| crystal | space group | theory | remark | conduction-band effective mass [m_0] |
|---|---|---|---|---|
| YSi2TaO8 | I-4m2 | GAM | doubtful | 2.25 |
| BeAg2GeSe4 | I-4 | r2SCAN+rVV10 | - | 0.14 |
| Cu2CrGaO4 | C2/m | r²SCAN | - | 0.60 |
| AgGaP2Se2S4 | P1 | rVV10 | - | 0.23 |